Formula  Symmetry  Case  Method  Remark  Result
Sn2IF3  C2221  -  HSE06 with spin-orbit coupling where it matters, over all directions  -  effective mass of electrons 0.50 m_0
SrZn5  Pnma  (101) surface  r2SCAN  -  WF 3.1 eV
RuBa2LiO6  Fm-3m, cubic  -  time-dependent LDA  -  TDDFT principal electron energy-loss peak position 27.7 eV
Sc5SbSe4  Immm  -  r2SCAN  -  minimum directional plasma frequency 3.96 eV; maximum plasma frequency over all directions 5.16 eV; ωp,a 4.57 eV; plasma frequency ωp along b 5.16 eV; plasma frequency for light polarized along c 3.96 eV; rms Fermi velocity 5.53 10⁵ m/s
Sn2Pd4Ba(100) slab  I4/mcm, tetragonal  -  r2SCAN  -  surface energy σ 0.8 J/m²
Al4YLa(111) slab  F-43m, cubic  -  r2SCAN  -  surface energy σ 1.2 J/m²
SnMg3Y4  R-3m, rhombohedral  -  the Boltzmann equation for a metal (r2SCAN, scaled by Ziman's formula, with PBEsol's spin-orbit correction)  -  ρph(77 K) from Ziman's resistivity formula 6.48 uOhm cm
SnIn4Sb2Se  I-42m, tetragonal  -  HSE06  -  calculated E_gap 0.2 eV
rubidium hexafluoroarsenate  R-3, rhombohedral  -  r2SCAN+rVV10  -  formation energy from the elements -2.7 eV per atom
CuIr2Sc3  P-3m1, trigonal  -  r2SCAN  -  ρ 9.68 g/cc; decomposition energy (negative if stable) -7 meV atom⁻¹; atomization energy per atom 5.91 eV per atom; N(EF) 0.53 per eV per atom
Be5Te3Se2  C2  temperature: 300  r2SCAN+rVV10  -  κL,c(300 K) from DFT (r2SCAN) + phonon BTE 39.84 W m⁻¹ K⁻¹
TiCr3Cu2Se8  R-3m, rhombohedral  -  r2SCAN  -  formation energy from the elements -0.8 eV per atom
GaZn2SrNaSi  Fmmm, orthorhombic  -  r2SCAN+rVV10  -  formation energy from the elements -0.2 eV per atom
L21 GaTaNi2  -  -  r2SCAN  -  G-modulus 51 GPa; Young's modulus 142 GPa
Rh5Nb2  Cmmm, orthorhombic  -  r2SCAN  -  volume per atom 15 Å^3/atom
Ga12PdTb4  Im-3m, cubic  -  r2SCAN  4f moments left out  net spin moment 0.0 μB/atom